| Formula | Symmetry | Case | Theory | E_strained − E_unstrained [meV/atom] | Applied uniaxial stress (σ > 0 for tension) [GPa] |
|---|---|---|---|---|---|
| ZnTe | P6₃mc, no. 186 | -1% uniaxial strain along [0001] | GGA-PBEsol | 0.860 | -0.858 |